Calculated properties

Crystal & Space group & Case & Theory & Remark & Result \\
\hline
B$_{4}$P$_{3}$Sb & I$\bar{4}$2m & - & HLE16 & - & reciprocal of the direction-averaged inverse hole effective mass 0.290 m_0 \\
AlTi$_{3}$C$_{2}$ MAX phase & - & point defect O$_{C}$, 1 of 16 replaced & DFT-r2SCAN & - & mean density of states in a window of roughly ±0.4 eV centred on E$_{F}$ 0.313 states/eV per atom \\
InZr$_{4}$MgC$_{2}$ & P$\bar{6}$m2 & point defect V$_{Mg}$ (q = 0), 32-atom simulation cell, with respect to the elemental phases & DFT-HSE06 & doubtful: it includes the strain energy of another functional's geometry & defect formation enthalpy ΔH$_{f}$ 1.86 eV \\
rock-salt TaC & - & point defect Ir$_{Ta}$, 1 of 16 replaced & vdW-DF3-opt1 & - & mean density of states in a window of roughly ±0.4 eV centred on E$_{F}$ 0.360 states/eV per atom \\
IrKS$_{2}$ & P$\bar{3}$m1 & - & DFT-r2SCAN & - & volume per atom 20.3 Å³/atom \\
Co$_{4}$ZrGe$_{6}$(100) & I$\bar{4}$2m & 9.2 Å thin film & r2SCAN+rVV10 & - & surface energy 1.97 J/m2 \\
AsP & - & isolated sheet & DFT-HSE06 & - & IP 6.29 eV \\
CdB$_{2}$GeO$_{6}$ & R$\bar{3}$ & - & DFT-HSE06 & - & calculated largest gap near E$_{F}$ 5.431 eV; calculated gap between the highest occupied and lowest unoccupied levels 5.431 eV \\
HgAg$_{2}$Pd$_{4}$ & Immm & - & DFT-HSE06 & - & mean density of states in a window of roughly ±0.4 eV centred on E$_{F}$ 0.366 states/eV per atom; formation energy referenced to the Immm phases of Pd$_{4}$Ag$_{3}$ and Pd$_{4}$Hg$_{3}$ -9.864 meV atom⁻¹ \\
Pd$_{4}$Sr$_{2}$As$_{3}$Sb & P$\bar{4}$m2 & point defect Sb$_{Pd}$ (q = 0) (site 1 of 3), 30-atom simulation cell, with respect to the elemental phases & DFT-r2SCAN & - & defect formation enthalpy ΔH$_{f}$ 1.63 eV \\
Zn$_{3}$HgTe$_{4}$ & P1 & point defect Se$_{Te}$ (site 4 of 4), 1 of 16 replaced & r2SCAN+D4 & - & energy of substitution -0.28 eV \\
Os$_{2}$O$_{2}$BrCl$_{3}$ & C2 & - & rev-vdW-DF2 & doubtful & mean density of states in a window of roughly ±0.4 eV centred on E$_{F}$ 0.268 states/eV per atom \\
Ni$_{2}$TiSi$_{3}$ & I4/mmm & point defect Cu$_{Ni}$ (5-fold site), 1 of 16 replaced & DFT-r2SCAN & - & mean density of states in a window of roughly ±0.4 eV centred on E$_{F}$ 0.431 states/eV per atom \\
FeNi$_{3}$ & P4/nmm & point defect Pd$_{Ni}$ (site 1 of 3), doped with 16.7% palladium & DFT-PBEsol & - & mean density of states in a window of roughly ±0.4 eV centred on E$_{F}$ 1.335 states/eV per atom; DOS spin polarization near E$_{F}$ -48.70 %; net spin magnetic moment per cell 8.503 μ_B; largest single-site spin moment (m$_{max}$) 2.559 μ_B \\
AlCs$_{2}$H$_{4}$F & P4/mmm & - & DFT-PBEsol & - & bulk modulus B 22 GPa \\
W$_{3}$V$_{13}$ & Amm2 & point defect Ti$_{W}$ (next to 12 V and 2 W), 1 of 6 replaced & DFT-PBEsol & - & mean density of states in a window of roughly ±0.4 eV centred on E$_{F}$ 1.425 states/eV per atom \\